Simulation summary

| Compound | Space group | Theory | Zr spin magnetic moment m$_s$ [Bohr magnetons] |
|---|---|---|---|
| Zr$_3$Al | Pm$\bar{3}$m | SCAN | 0.00 |